formula  space group  system  theory  remark  result
adsorbed Ni monomer on compressively strained Mo(110) (3%, biaxial)  -  -  RPBE  not checked against measurements  hopping diffusion barrier E_hop along the lowest-barrier direction 0.384 eV
amorphous HfO2/amorphous InGa3Zn2O8 heterostructure  -  In atom (bonded to 4 O at 2.05 to 2.07 Å; 3.0 Å from the defect's centre; 5.4 Å into the amorphous InGa3Zn2O8 from the other interface) at an O vacancy with added 2 H (charge +4; 6.2 Å into the amorphous InGa3Zn2O8 from the interface) in a stack  PBEsol ΔSCF on HSE06 geometries  atoms' shifts narrowly missed their lab check; one small model of the interface; includes a wider rearrangement of the stack; atoms move off their sites; the passivant doesn't stay bonded at the defect  In 3d core-level shift relative to the same atom in the defect-free structure 0.71 eV; initial-state component of the In 3d CLS vs. the same atom in the defect-free cell 0.75 eV; In 3d chemical shift due to final-state effects, relative to the same atom in the defect-free system -0.04 eV
amorphous indium gallium zinc oxide with an atomic ratio of In:Ga:Zn = 1:1:2  -  Zn atom (with a share of the trapped electrons; neighbours O at 1.97, 2.03 and 2.08 Å; nearest metal Zn at 2.42 Å; 1.64 Å from the defect) at an O vacancy with one H 2.4 Å away (charge -1; as H on metal; the missing O was bonded to 1 In, 1 Ga and 2 Zn; the metals nearest to the vacant site are Zn at 1.5 Å, Zn at 1.6 Å, In at 2.0 Å, Ga at 3.0 Å and Ga at 3.6 Å)  HSE06 on r2SCAN geometries  such values missed their lab check; a learned potential made the glass; it may ionize in a larger cell; metals trap two of the electrons, and in HSE06 such forms are almost never as stable as charge +1; includes a lasting rearrangement of the glass  zinc-67 quadrupolar coupling C_Q -12.3 MHz; EFG asymmetry parameter η 0.76
parallel bilayer GaS sliding from the AbbA BccB to the AbbA CaaC configuration  -  biaxial strain of -2%, stacking sequence read from the bottom up, capital letters denote anions  LDA  not checked against measurements  lattice constant (fixed at the monolayer value under this strain) 3.462 Å; change in electrostatic potential difference across the slab (vacuum above minus vacuum below) 49.8 mV; half the magnitude of the change in 2D out-of-plane polarization on switching 0.220 pC/m; potential energy barrier for sliding one layer over the other 11.55 meV per unit cell; interlayer slip barrier per unit interface area 1.113 meV/Å^2; theoretical shear strength for interlayer slip 283 MPa
NH4⁺-assisted Si–Ge cleavage by aqueous HF2⁻ in the SiH(GeH3)2-GeH3 model of SiGe  -  associative mechanism, not the lowest pathway located, 3 additional explicit waters, preformed etchant complex at 1 mol/L  ωB97M-V/C-PCM//B3LYP-D4  this method missed its lab check; ωB97M-V's barriers for Ge and SiGe are far above those from measured etch rates  effective activation Gibbs energy at 25 °C (maximum rise above the lowest preceding minimum, reactants included) 105.3 kJ mol⁻¹
niobium disilicide  P6222, hexagonal  palladium diffusing interstitially  r²SCAN  -  palladium Bader net charge in the minimum-energy state -2.21 e; μ(Pd) in the lowest-energy state 0 μ_B; relaxation volume in the lowest-energy state 24.1 Å3; minimum Pd-Si distance in the ground state 2.21 Å; minimum Pd-Nb distance in the ground state 2.73 Å
(10-10) surface of AlN with one OH group bonded to each outermost aluminum and one hydrogen atom to each outermost nitrogen  -  loss peak (mostly the O-H stretch of weakly hydrogen-bonded OH bonded to Al) in the infrared difference spectrum (after less before, reacting groups only, field normal to the surface, 20 cm-1 line width) of the step O-H* + HfCl4 → O-HfCl3* + HCl, simulation cell of 0.9 nm²  r2SCAN+rVV10  not checked against measurements; the product may have lower forms  decrease in IR intensity per cell (single-line equivalent, matched by peak height) 55 km/mol
a-GaZnO (Ga:Zn = 1:5)  -  O atom (bonded to 4 Zn; 4.00 Å from the defect) at an O vacancy holding one H (charge +1; as H on metal; the missing O was bonded to 5 Zn; nearest metals Zn at 1.9 Å, Zn at 2.3 Å, Zn at 2.3 Å, Zn at 2.4 Å and Zn at 2.7 Å)  HSE06 on r2SCAN geometries  such values missed their lab check; a learned potential made the glass  ¹⁷O NMR quadrupolar coupling parameter C_Q 1.94 MHz
HZO  Pc, monoclinic  Al_Hf–H_i center, polar orthorhombic phase, Hf and Zr in alternate (001) planes, charge -1, spin 1/2, about C1 symmetry, nucleus: Al with 6 O at 1.88 to 2.04 Å, part of the defect, 3.96 Å from the atom with the most spin  r2SCAN on HSE06 geometries  this charge is never the stable one  ²⁷Al nuclear quadrupole coupling constant (NQCC) 3.07 MHz; spin density integrated over the atom's Voronoi cell 0.000 electrons
product complex of the gas-phase ligand exchange Sc(Me-amd)Cp2 + SiH2Cl2 → ScCp2Cl + SiH2ClN(C(CH3)(NCH3))(CH3)  -  singlet; Me-amd: N,N'-dimethylacetamidinate  r2SCAN-D4//ωB97X-D3(BJ)  not checked against measurements  298 K enthalpy referenced to the isolated reactants -56.2 kJ mol⁻¹
Ga2O3 with an amorphous structure  -  O atom (bonded to 3 Ga; 3.25 Å from the defect) at an O vacancy holding one H (charge +1; as H on metal; the missing O was bonded to 3 Ga; nearest metals Ga at 1.9 Å, Ga at 2.2 Å, Ga at 2.6 Å, Ga at 2.7 Å and Ga at 2.9 Å)  r²SCAN  not checked against measurements; a learned potential made the glass; without the cell's charged background, about 0.2 eV higher per unit of positive charge; with the core hole its sign may differ  initial-state O 1s core-level shift (CLS) from the mean O binding energy in the defect-free film 0.48 eV; O 1s BE shift (initial state only, same atom, defective minus pristine) 0.21 eV
the reaction CH3OH* → CH3* + OH* on Co/Si-terminated CoSi2(110)  -  -  RPBE//rev-vdW-DF2  not checked against measurements  ΔE_rxn (species adsorbed separately) -1.16 eV
wurtzite GaN with Zn on 16.7% of the cation sites and Zr on 16.7% of the cation sites  -  (0001) film at +2% biaxial strain, one quasi-random Ga32Zn8Zr8N48 cell, uniform polarization reversal through the layered hexagonal structure  r2SCAN+rVV10  -  mean anion travel with respect to the cation sublattice 1.122 Å; path-averaged effective charge of an anion -3.06 e
homogeneous gas reaction in which IrCl3 oxidatively adds CH4 to afford IrH(CH3)Cl3  -  -  transition-state theory with Eckart tunneling on CCSD(T)//ωB97X-D3(BJ)  the same calculation in ωB97M-V missed its lab check on rates; part of the path wasn't followed, so the barrier may be higher; needs a change of spin, so may be far slower; may be far slower at low pressure; strong spin-orbit coupling is left out; its basis overbinds saddles with such heavy atoms, so the barrier is probably too low  decadic logarithm of the infinite-pressure rate coefficient in cm³ s⁻¹ molecule⁻¹ for the triplet route at 100 °C -17.3; decadic logarithm of the infinite-pressure rate coefficient in cm³ s⁻¹ molecule⁻¹ for the triplet route at 200 °C -16.3; decadic logarithm of the infinite-pressure rate coefficient in cm³ s⁻¹ molecule⁻¹ for the triplet route at 300 °C -15.6; decadic logarithm of the infinite-pressure rate coefficient in cm³ s⁻¹ molecule⁻¹ for the triplet route at 400 °C -15.1
the gas-phase ligand exchange MoF6 + In(CH3)3 → Mo(CH3)F5 + In(CH3)2F  -  -  PBE0-D3(BJ)//ωB97X-D3(BJ) (ωB97X-V for some structures)  not checked against measurements  enthalpy of activation at 298 K (singlet pathway, from separated reactants) 29.9 kJ mol⁻¹
2-atom Sb cluster on H-terminated Ru(0001), H in fcc sites at full monolayer coverage  -  without surface reaction  GGA-PBEsol  the same calculation in r2SCAN+rVV10 missed its lab check  energy change on going from the flat-lying to the heaped or upright form 2.65 eV
reaction in which H3PO4 cleaves the B–O bond of the borosilicate glass model fragment B(OH)2-OSi(OH)3 in an aqueous medium  -  associative pathway, 6 additional explicit waters, etchant concentration 1 mol/L  r2SCAN-D4/SMD//B3LYP-D4  this method missed its lab check; the change with temperature is unreliable  log10(k_Eyring/s⁻¹) per bond at 80 °C with 1 mol/L etchant 3.5; log10(k_Eyring/s⁻¹) per bond at 160 °C with 1 mol/L etchant 3.3
amorphous indium gallium zinc oxide with an atomic ratio of In:Ga:Zn = 4:1:1  -  Ga atom (neighbours O at 1.80, 1.85 and 1.89 Å; H at 1.64 Å; nearest metal In at 3.36 Å; 1.64 Å from the defect) at interstitial H (charge -1; as H on metal; nearest metals Ga at 1.6 Å, In at 2.0 Å, In at 3.1 Å, In at 3.3 Å and In at 3.4 Å)  r²SCAN  such values missed their lab check; a learned potential made the glass; usually not the lowest form at this charge; includes a lasting rearrangement of the glass; the sign means little, as η is near 1  NQCC C_Q for Ga-71 11.8 MHz; EFG asymmetry parameter η 0.97
Sb-doped InGaZnO4 (R3m, 6.25% of Ga sites, 7.7×10²⁰ cm⁻³)  -  ordered host with separate Ga and Zn layers, neutral dopant array, undoped-host lattice parameters from r2SCAN, site point group 3m  r²SCAN  not checked against measurements; another form is close in energy, and other methods may prefer it  stress-free strain along c 0.304 %; lattice strain ε⊥c for an unconstrained cell 0.384 %; linear lattice strain per unit dopant concentration 4.66 Å3; calculated strain-induced band-gap shift (dopant lattice strain only) -0.040 eV
4H-silicon carbide  -  Mg_Si–Sc_Si center, 4H polytype, charge -1, spin 1, on the hexagonal site of Si and the quasi-cubic site of Si, about C1 symmetry, nucleus: Si with 4 C at 1.80 to 1.89 Å, 1.8 Å from the atom with the most spin  r2SCAN on HSE06 geometries  the ground state is unsure; the isotropic part lacks core polarization  isotropic hyperfine interaction with the ²⁹Si nucleus 13.4 MHz; anisotropic HF interaction constant b for ²⁹Si (defined by A∥ = a + 2b) 0.24 MHz
bare (1-102)-oriented α-Al2O3 substrate  -  ordered monolayer of the carboxylic acid C7H6O2 (R-COOH → RCOO* + H*, R = phenyl, H* on a surface anion)  r2SCAN+rVV10 on rev-vdW-DF2 geometries  this kind of calculation missed its lab check  molecular surface concentration (2.74 or 4.11, whichever has the lower energy per molecule) 4.11 molecules/nm²
rock-salt CaO supercell with 8 of its 16 Ca atoms replaced by Be  -  single stress-free SQS cell, P1  GGA-PBEsol  not checked against measurements; the rock-salt cell is probably only metastable; the rock-salt cell is partly reconstructed  lowest zone-center optical phonon frequency of the 32-atom cell without LO-TO splitting 80 1/cm; maximum zone-center optical frequency ω_max for the 32-atom cell excluding LO-TO splitting 1090 1/cm
Sn on In's site near the interface of amorphous HfO2 on amorphous In3GaZn2O8  -  0.9 Å into the amorphous In3GaZn2O8 from interface 2, at a site bonded to 6 O  HSE  one site in one model; shallow levels aren't counted  charge state stable throughout the band gap of amorphous In3GaZn2O8 1 e
bulk ZnO (P63mc) in which vanadium occupies 2.78% of the zinc positions (impurity density 1.2×10²¹ cm⁻³)  -  non-SOC calculation, ordered array of neutral impurities, host at its undoped r2SCAN lattice constants  r²SCAN  the same calculation in HSE06 missed its lab check  Fermi energy referenced to the VBM 2.443 eV; energy upshift ΔE of the fundamental absorption edge 1.345 eV; optical (conductivity) effective mass of electrons 0.479 m₀; plasma energy Ep without background dielectric screening 1.84 eV